DFT results

TaN in P-6m2, cleavage through a sheet of Si on Ta sites in the (10-10) plane, WC-type structure, 2.95 Si per nm² or 1 per 4 primitive cells of the plane, neutral cell, cut between atomic planes 1.70 Å apart, with N outermost on one side and Ta on the other by DFT (r2SCAN) (remark: not checked against measurements; r2SCAN probably overstates the clean faces' magnetism) → change in rigid work of separation per Si atom relative to the pure crystal -3.67 eV, theoretical cohesive strength for rigid-block separation 44.7 GPa, relative change in maximum cleavage stress compared with the pristine crystal -28.9 %